Within PBEsol, Pt2RuSc3 (space group P-3m1, no. 164) is found to have a calculated band-gap energy of 0.00 eV.
Re5Ta2 (space group C2/m, no. 12) was studied in vdW-DF-cx, where its D(E) averaged from about 0.4 eV below to about 0.4 eV above E_F equals 0.722 states/eV per atom.